At the r²SCAN + Boltzmann transport with a constant relaxation time level, LaIr₂As₂ in No. 129 (DFT-r2SCAN optimised crystal structure) (remark: this method missed its lab check on Hall coefficients for a constant mean free path) shows an ordinary weak-field Hall coefficient at 295 K (negative if electron-like) (field along a) of 3.29 ×10⁻¹⁰ m³/C, an ordinary weak-field Hall coefficient at 295 K (negative if electron-like) (field along c) of 3.64 ×10⁻¹⁰ m³/C and an ordinary weak-field Hall coefficient at 295 K (negative if electron-like) (averaged over directions) of 3.41 ×10⁻¹⁰ m³/C.

At the ωB97M-V//ωB97X-D3(BJ) level, the gas-phase ion-pair formation e⁻ + Sb(SiMe3)3 → Sb(SiMe3)2⁻ + SiMe3⁺ + e⁻ (remark: not checked against measurements) shows a thermochemical threshold energy at 0 K of 7.12 eV.

At the PBE0-D3(BJ)//ωB97X-D3(BJ) level, the gas-phase EI fragmentation CH₂CN + e⁻ → [CHCN]⁺ + H + 2e⁻ (parent molecule: cyanomethyl radical) (remark: not checked against measurements) shows a thermochemical threshold energy at 0 K of 15.04 eV.

At the r²SCAN + Boltzmann transport with a constant mean free path level, Sr₃Sn₅ in No. 63 (DFT-r2SCAN optimised structure, b0 < a0 < c0) (remark: not checked against measurements) shows a transverse orbital magnetoresistance Δρ/ρ (averaged over three axes, with field times mean free path at 100 T nm) of 3.4 %, a transverse orbital magnetoresistance Δρ/ρ (averaged over three axes, with field times mean free path at 1000 T nm) of 87 %, a longitudinal orbital magnetoresistance Δρ/ρ (averaged over three axes, with field times mean free path at 100 T nm) of 1.8 % and a longitudinal orbital magnetoresistance Δρ/ρ (averaged over three axes, with field times mean free path at 1000 T nm) of 33 %.